Calculated properties

PBE0-D3(BJ) gives the gas-phase reaction GeCl2(SMe2) → GeCl2 + Me2S a Ge-S bond length to the leaving ligand in the reactant of 2.576 Å, a sum of Wiberg-Mayer bond orders to the leaving ligand of 0.55, a relaxed bond force constant k_relaxed for the bond that dissociates of 51 N/m, a QTAIM charge of the leaving ligand in the reactant of 0.19 e and a D_e to unrelaxed fragments of 99 kJ mol⁻¹.
PBE0-D3(BJ) predicts that the gas-phase reaction GeMe3(StBu) → GeMe3 + StBu has a Ge-S bond length to the leaving ligand in the reactant of 2.232 Å, a sum of Wiberg-Mayer bond orders to the leaving ligand of 0.93, a relaxed bond force constant k_relaxed for the bond that dissociates of 199 N/m, a QTAIM charge of the leaving ligand in the reactant of -0.45 e and a D_e to unrelaxed fragments of 335 kJ mol⁻¹.